{"compound": "Li5NbO5", "space_group": "C2/c", "system": "neutral O vacancy (site 3 of 3), 44-atom cell", "method": "LC-ωPBE", "remark": "doubtful", "calculated width of the largest electronic gap close to EF [eV]": 6.125}
{"compound": "SrAgIn2", "space_group": "R-3m", "system": "(11-20) surface, 7.0 Å film", "method": "r²SCAN", "specific surface energy [J/m2]": 0.70}
{"compound": "B-Ta2O5", "system": "(001) surface, 8.0 Å film", "method": "HSE", "CBM depth below vacuum [eV]": 4.97, "expt.": "Ta2O5 (phase not stated): electron affinity = 3.3 eV"}
{"compound": "ScHfNi", "space_group": "Pnma", "method": "r2SCAN+rVV10", "heat of formation [eV per atom]": -0.38}
{"compound": "Ni3In7", "space_group": "Im-3m", "system": "substitutional Mg impurity at the In site (4-fold site), 1 in 28", "method": "HSE", "ΔE_sub [eV]": 0.01}
{"compound": "Ag2In2Sn", "space_group": "P4/mbm", "system": "(100) surface, 8.2 Å film", "method": "HSE", "vacuum work function [eV]": 4.17}
{"compound": "thortveitite-type Co2P2O7", "system": "(110) surface, 5.0 Å film", "method": "r2SCAN+rVV10", "net magnetization [μ_B/atom]": 0.55}
{"compound": "Pb2FeTaO6", "space_group": "I4/m", "method": "GGA-PBEsol", "remark": "not the ground state", "heat of formation [eV per atom]": -1.79}
{"compound": "BaSrTe2", "space_group": "R3m", "system": "(11-20) surface, 11.7 Å film", "method": "LDA", "calculated VBM–CBM gap [eV]": 1.71}
{"compound": "In9Sn2Bi", "space_group": "P4/mmm", "system": "neutral Sn-on-In antisite defect (site 1 of 4), 24-atom cell", "method": "GGA-PBEsol", "density of states within about 0.4 eV of the Fermi energy [states/eV per atom]": 0.503}
{"compound": "MgCoF4", "space_group": "Cmmm", "system": "under +1% of biaxial strain in the (001) plane ({001} on the underlying tetragonal axes)", "method": "GW (G0W0@HSE06)", "remark": "doubtful", "calculated width of the largest electronic gap close to EF [eV]": 7.385}
{"compound": "Ir8In", "space_group": "I4/mmm", "system": "(110) surface, 11.6 Å film", "method": "LDA", "remark": "doubtful: it includes the strain energy of another functional's geometry", "specific surface energy [J/m2]": 3.79}